According to ωB97M-V//ωB97X-D3(BJ), gaseous SnMe⁻ (anion of: methyltin) has a spin multiplicity of the ground state of 3.

According to ωB97M-V//PBE0-D3(BJ), gaseous V(NH2)4 has a ground-state spin multiplicity of 2.

At the ωB97M-V//ωB97X-D3(BJ) level, gaseous Pd(O2CH)2⁺ (cation of: bis(formato)palladium) shows a spin multiplicity of the ground state of 2.

At the ωB97M-V//ωB97X-D3(BJ) level, gaseous SbCl2⁻ (anion of: antimony dichloride) (remark: a ground state's spin is unsure) shows a spin multiplicity of the ground state of 1.

According to ωB97M-V//ωB97X-D3(BJ), gaseous NbO(OH)2⁻ (anion of: dihydroxooxoniobium) has a spin multiplicity of the ground state of 1.

At the ωB97M-V//ωB97X-D3(BJ) level, gaseous ZrCl2Br⁺ (cation of: bromodichlorozirconium) shows a spin multiplicity of the ground state of 1.

At the ωB97M-V//ωB97X-D3(BJ) level, gaseous SiHCl2 shows a ground-state spin multiplicity of 2.

At the ωB97M-V//ωB97X-D3(BJ) level, gaseous Zr(NH2)⁺ (cation of: amidozirconium) shows a spin multiplicity of the ground state of 3.